{"compound": "CaAg2GeF8", "space_group": "P2/m", "method": "r2SCAN meta-GGA", "electrons per atom (filled shells, F 2p)": 5.7, "band centre from the valence band top (filled shells, F 2p) [eV]": -4.44}